KNb2O5 in Cmmm by DFT (r2SCAN) => modulus of rigidity (G) 103 GPa, tensile modulus 264 GPa